r²SCAN+rVV10//rev-vdW-DF2 predicts that atomic Cl adsorbed on Ru/Si-terminated CsCl-type RuSi(110) precovered with 2.1 tmm per nm² (0.97 nm² cell, tmm: trimethylenemethane) (remark: the same calculation in rev-vdW-DF2 missed its lab check on clean surfaces) has a ΔE_ads (negative for stable adsorption) of -3.30 eV and a change in adsorption energy relative to the clean surface (positive = weaker binding) of -0.24 eV.
r2SCAN gives an O atom (bonded to 3 In; 3.04 Å from the defect) at an O vacancy (charge 0; the missing O was bonded to 3 In; nearest metals In at 1.7 Å, In at 2.1 Å, In at 3.4 Å, In at 3.6 Å and In at 3.8 Å) in amorphous In-Zn oxide (In:Zn = 2:1) (remark: not checked against measurements; a learned potential made the glass; it may ionize in a larger cell; with the core hole its sign may differ) an O 1s binding energy shift without final-state effects, relative to the O average in the defect-free film of -0.30 eV and an initial-state chemical shift of the O 1s XPS binding energy from the same atom's defect-free value of -0.06 eV.
PBEsol on rescaled r²SCAN geometries predicts that vacancy-trapped helium in palladium [Fm-3m, No. 225] (He next to 12 Pd, including the vacancy's formation, He taken from He gas) (remark: not checked against measurements; run without spin, though r2SCAN would give the crystal moments) has an energy of solution ΔE_sol (ZPE not included) of 2.55 eV and a ΔE_sol (with r2SCAN ZPE correction) of 2.62 eV.
ωB97M-V//ωB97X-D3(BJ) predicts that the gas-phase dissociative electron attachment e⁻ + SbMe2(NHtBu) → SbMe(NHtBu) + CH3⁻ (remark: not checked against measurements) has a thermochemical onset at 0 K of 2.39 eV.
harmonic transition-state theory on RPBE//rev-vdW-DF2 predicts that the reaction SiH2Cl2* → SiHCl2* + H* on Si-terminated tetragonal WSi2(112) precovered with 8.0 Cl per nm² (1.24 nm² cell) (remark: the surface itself rearranges; the layer rearranges into a lower form than its reference; the layer has a lower arrangement that the search missed; counts from the reactant's rearranged layer; the top may be too high, as its layer is in a higher form than the reactant's; may include a further rebuilding of the surface; the reactant is unbound in this method, so this means little) has a log10 of the forward rate coefficient in s⁻¹ at 200 °C of -19.9, a log10 of the forward rate coefficient in s⁻¹ at 300 °C of -14.4 and a log10 of the forward rate coefficient in s⁻¹ at 400 °C of -10.5.
TASK on r²SCAN geometries gives cubic SrTiO3 (Pm-3m) doped with W on 3.7% of the Ti sites (6.2×10²⁰ cm⁻³) (periodic array of neutral dopants, at the undoped r2SCAN lattice, no spin-orbit coupling) (remark: not checked against measurements) a host-core-aligned shift of the valence band maximum (VBM) with doping of -0.076 eV, a retained spectral weight at the valence band maximum (VBM) of 99 %, a fraction of the valence band edge state on tungsten of 0.0 %, a shift of the conduction band minimum on doping, referenced to the host atomic cores of -0.040 eV, a CBM spectral weight of 67 % and an atom-projected weight of W at the conduction band edge E_C of 15 %.
HSE06 ΔSCF on r²SCAN geometries gives the (V_Y–Si_Y) defect complex in bixbyite yttrium oxide (charge -2, on the Y site with 6 O at 2.25 to 2.33 Å, atom: O with 1 Si at 1.64 Å and 2 Y at 2.43 to 2.46 Å, 1.6 Å from the defect) (remark: such values missed their lab check) a ΔBE(O 1s) vs. defect-free bulk of -0.01 eV.
HISS predicts that H interstitial near the interface of SiO2 on both c-plane faces of 4H-SiC (model no. 3) (2.4 Å into the amorphous SiO2 from interface 2, the C face, (000-1), of 4H-SiC against SiO2, bonded to 1 O at charge +1, bonded to 1 O at charge -1, Fermi level at the VBM of 4H-SiC, against H2 molecules) (remark: one site in one model; includes a wider rearrangement of the stack; its rebonding leaves an atom further out short of a bond; involves a charge that breaks a bond of the interface's own; the H stays a proton, with its electrons on the stack's own atoms; not checked against measurements) has an E_f (q = 0) of 0.09 eV and an E_f (q = -1) of 2.45 eV.
r²SCAN ΔSCF on r²SCAN+rVV10 geometries predicts that a surface Ti atom (bonded to 9 Ti, and to 2 Cl and Mo of the adsorbate; level with the adsorbate-free surface's top heavy atom; one of 2 alike) beside the adsorbed product of the step MoCl5 → MoCl4* + Cl* on bare Ti(0001) slab (coverage 0.84 per nm²) (remark: its lab check passed, but had no case like this; the product may have lower forms) has a BE(Ti 2p3/2) relative to the Fermi edge with single-line experimental calibration of 453.61 eV, a Ti 2p3/2 chemical shift referenced to the substrate's own Ti 2p3/2 line of -0.11 eV, a Ti 2p3/2 initial-state shift vs. the substrate line of -0.05 eV and a final-state contribution to the Ti 2p3/2 core-level shift relative to the substrate peak of -0.06 eV.
HSE06 gives an O vacancy with added H near the interface of orthorhombic Hf0.5Zr0.5O2(100) on amorphous Al2O3 (0.7 Å into the amorphous Al2O3 from interface 1) (remark: one site in one model; a metastable level; the passivant doesn't stay bonded at the defect; this method missed its lab check) a Fermi energy, from the orthorhombic Hf0.5Zr0.5O2 VBM, at which charge states +2 and +1 are equally stable of 1.45 eV.
transition-state theory with Eckart tunneling on PW6B95-D3(BJ)//ωB97X-D3(BJ) gives SiCl2(CH3)(N(CH3)2)(g) + HCl(g) → SiCl3N(CH3)2(g) + CH4(g) (remark: the same calculation in ωB97M-V missed its lab check on rates) a log10 of the bimolecular rate constant in cm³/(molecule·s) at 100 °C (high-pressure limit) of -39.9, a log10 of the bimolecular rate constant in cm³/(molecule·s) at 200 °C (high-pressure limit) of -34.4, a log10 of the bimolecular rate constant in cm³/(molecule·s) at 300 °C (high-pressure limit) of -30.8 and a log10 of the bimolecular rate constant in cm³/(molecule·s) at 400 °C (high-pressure limit) of -28.3.
rev-vdW-DF2 predicts that inward hopping of H at the Al termination of Al3Ti(110) (1.4 H atoms/nm², from its most stable site up to 2.15 Å deep to that 2.15 to 5 Å deep) (remark: not checked against measurements) has an overall classical barrier height (ZPE excluded) of 0.19 eV, a ZPE correction to the activation energy of 0 eV and a pre-exponential factor k_0 of the rate coefficient at 300 °C of 7.8e+12 s⁻¹.
optB88-vdW//rev-vdW-DF2 predicts that Ru(acac)3* ⟶ Ru(CH3C(O)CHC(CH2)O)(acac)2* + H* over Ru(0001) at a precoverage of 15.7 Zn nm⁻² (1.59 nm² cell, acac: acetylacetonate) (remark: the same calculation in rev-vdW-DF2 missed its lab check on clean surfaces' barriers; it binds differently on the clean surface) has a ΔE_TS relative to the clean surface (gas-phase reference for both) of 3.55 eV.
ωB97M-V//ωB97X-D3(BJ) gives the gas-phase dissociation CrO2(OiPr)2⁻ → CrO(OiPr)2 + O⁻ (remark: not checked against measurements; the double hybrid and the other functionals disagree) an energy of dissociation at 0 K of 5.41 eV.
PBEsol ΔSCF on HSE06 geometries gives a Ga atom (bonded to 4 O at 1.84 to 1.87 Å; 2.4 Å from the defect's centre; 2.3 Å into the amorphous InGa3Zn2O8 from the interface) at an O vacancy with added H (charge +3; 4.2 Å into the amorphous InGa3Zn2O8 from the interface) in a stack of amorphous HfO2/amorphous InGa3Zn2O8 heterostructure (remark: atoms' shifts narrowly missed their lab check; one small model of the interface; includes a wider rearrangement of the stack; atoms move off their sites; the passivant doesn't stay bonded at the defect) a Ga 2p CLS vs. the same atom with the defect absent of 0.94 eV, a Ga 2p binding-energy shift excluding final-state screening, vs. the same atom with no defect of 0.94 eV and a Ga 2p chemical shift due to final-state effects, relative to the same atom in the defect-free system of 0.00 eV.
HSE06-D3(BJ)//r²SCAN+rVV10 predicts that the reaction O-H* + YCp3 → O-Y(C5H5)2* + CpH (first ligand exchange) on α-Al2O3(0001) hydroxylated to 15.3 bridging OH/nm² (1.37 nm² cell) (remark: not checked against measurements; a ligand has slipped in that state) has an adsorption energy E_ads of the reactant (negative = exothermic) of -1.23 eV.
r²SCAN+rVV10 predicts that the band of the Hf-O stretch of O bonded to Ge and Hf (mixed with the motion of the slab's own bonds; Ge-O stretch of O bonded to Ge and Hf; 2 modes per cell) at the reacting site after the step O-H* + Hf(NEtMe)4 → O-Hf(NEtMe)3* + HNEtMe on dimerized Ge(100)-(2×1) slab with one Ge–OH and one Ge–H bond per dimer (all Ge–OH on the same side of the row) (1.3 nm² cell) (remark: the product may have lower forms) has an average length of the bonds undergoing the stretching vibration of 1.952 Å, a bond-parallel Cartesian force constant k_∥ between the two bonded atoms of 18.9 eV/Å² and a weight of the assigned motion in the band of 19 %.
r²SCAN on HSE06 geometries predicts that S on O's site next to a vacancy of Hf in monoclinic HfO2 [P21/c] (charge -1, spin 1/2, on the O site with 3 Hf at a mean 2.08 Å, about C1 symmetry, nucleus: O with 3 Hf at 2.06 to 2.11 Å, 3.11 Å from the atom with the most spin) (remark: this charge is never the stable one) has a ¹⁷O NQCC of 0.62 MHz and an integrated spin magnetization in the atom's Voronoi volume of 0.041 electrons.
r2SCAN predicts that osmium diffusion by exchange with a vacancy in rhodium aluminide [Pm-3m, No. 221] (starting from Os on Al's site and a vacancy of Al, whose lowest pair has Os moved to Rh's site) has a net atomic charge of Os from Bader analysis, lowest-energy state of -2.24 e, a μ(Os) in the lowest-energy state of 0 Bohr magnetons, a ΔV_rel (ground state) of -3.3 Å³, a shortest Os-Al distance in the lowest-energy state of 2.54 Å and a shortest Os-Rh distance in the lowest-energy state of 2.56 Å.
LAK on r²SCAN geometries gives InAs (F-43m) with Ti on 3.12% of the In sites (5.6×10²⁰ cm⁻³) (periodic array of neutral dopants, at the undoped r2SCAN+rVV10 lattice, site symmetry -42m, no spin-orbit coupling) (remark: not checked against measurements; another form is close in energy, and other methods may prefer it) a theoretical ⟨E⟩ − E_v of the majority-spin impurity band in the bandgap of 0.49 eV, a theoretical minimum energy E_min of the impurity-derived majority-spin gap states (vs. VBM) of 0.47 eV, a theoretical top of the majority-spin in-gap impurity band relative to the VBM of 0.54 eV, a majority-spin in-gap impurity band (IB) filling factor of 100 %, a Ti site-projected character of the majority-spin impurity band (IB) within the bandgap of 77 % and a weight of the majority-spin in-gap impurity band on the neighbors of Ti of 4 %.
optB88-vdW//rev-vdW-DF2 gives the reaction Cu(hfac)(cod)(g) + 1/2 N2H4(g) → Cu(s) + Hhfac(g) + cod(g) + 1/2 NHNH(g) (Hhfac: hexafluoroacetylacetone (enol), cod: 1,5-cyclooctadiene, hfac: hexafluoroacetylacetonate) (remark: this method missed its lab check, putting depositions too far uphill) an electronic reaction energy ΔE_r of 0.75 eV, a free energy change of the reaction at 200 °C, 1 bar of each gas of -0.17 eV, a free energy change of the reaction at 300 °C, 1 bar of each gas of -0.35 eV and a free energy change of the reaction at 400 °C, 1 bar of each gas of -0.51 eV.
PBE0-D3(BJ) on r²SCAN+rVV10 geometries gives the reaction Si-O + HBr → Si-Br + H-O of one molecule with one Si-O bond in SiOCN (amorphous, 11 at% H, model formula Si40O40N18C10H14) (at one 1.62 Å bond picked as typical, with the attacked Si bonded to 3 O and 1 N, and the leaving O to 2 Si at an angle of 120° to the bond) (remark: the glass is a bond-switching model; the attacked bond doesn't fully break) a theoretical supercell band gap at Γ in the product state of 6.09 eV.
PBEsol gives Mg grain-boundary diffusion in the Σ = 11 (113)[1-10] symmetric tilt GB of FCC Rh (remark: the same calculation in r2SCAN missed its lab check) a ΔE_seg (reference: most stable solute site in bulk Rh, negative = segregation favored) of -0.23 eV.
PBEsol ΔSCF on HSE06 geometries predicts that an Al atom (bonded to 4 O at 1.79 to 1.91 Å and 1 Cl at 2.32 Å; bonded to the added Cl; 2.1 Å into the amorphous Al2O3 from the interface) at an As dangling bond (backed by two Ga) with added Cl (charge 0; 0.5 Å into the GaAs from the interface) in a stack of Al2O3/As-terminated GaAs(001) (remark: atoms' shifts narrowly missed their lab check; one small model of the interface; the passivant doesn't stay bonded at the defect; the defect has rebonded away from its first site; the frozen core made Al's shifts 12% off in test molecules) has an Al 2p CLS vs. the same atom with the defect absent of -0.21 eV, an Al 2p binding-energy shift excluding final-state screening, vs. the same atom with no defect of -0.11 eV and an Al 2p chemical shift due to final-state effects, relative to the same atom in the defect-free system of -0.10 eV.